DFT results

In experiments on CdTe0.2S0.8 (alloy, wurtzite, P63mc), the optical gap is 2.0 eV (film, direct allowed transition, optical transmission). DD-RSH-CAM predicts that ordered CdTe$_{0.2}$S$_{0.8}$ [I$\bar{4}$m2] has a theoretical fundamental gap at the DD-RSH-CAM level of 1.70 eV.